{"compound": "Ta2VRu5", "space_group": "Pbam", "method": "HSE06 hybrid DFT", "remark": "doubtful: it includes the strain energy of another functional's geometry", "E_f [eV per atom]": -0.53}